CaIr$_{4}$Si$_{3}$ (P4/mmm), 193Ir Mössbauer spectrum
functional: r2SCAN
quadrupole splitting (Ir): 1.13 mm/s
field gradient Vzz (Ir): 7.32 ×10²¹ V/m²
field gradient's asymmetry (Ir): 0.00

Rb3HgMn2Br9 (P-3m1)
functional: r2SCAN + spin-orbit coupling
magnetic anisotropy constant: -0.014 MJ/m³
magnetic anisotropy energy: -0.021 meV per magnetic atom

Pt$_{4}$Cu$_{3}$Si (I4/mmm)
functional: r2SCAN
field gradient Vzz (Pt): -14.1 ×10²¹ V/m²
field gradient's asymmetry (Pt): 0.70

W$_{2}$MoSe$_{4}$S$_{2}$ (P3m1)
functional: r2SCAN + spin-orbit coupling
valence spin splitting: 470 meV

BaSrCu$_{2}$S$_{2}$F$_{2}$ (P4mm)
functional: r2SCAN + spin-orbit coupling
undoped carriers of each sign (900 K): 6.9e+14 per cm³

CsOsOBr$_{4}$ (C2/m)
functional: r2SCAN+rVV10
field gradient Vzz (Os): -37.7 ×10²¹ V/m²
field gradient's asymmetry (Os): 0.31

WC (10$\bar{1}$0)/MgSc$_{2}$S$_{4}$ (100) interface
functional: r2SCAN+rVV10 with HSE06 band edges
remark: this method failed a lab check: a barrier's change between two metals on one substrate
electron barrier: 0.84 eV
hole barrier: 1.77 eV

CoAuSe$_{4}$ (P2/m)
functional: r2SCAN
field gradient Vzz (Au): 24.1 ×10²¹ V/m²
field gradient's asymmetry (Au): 0.29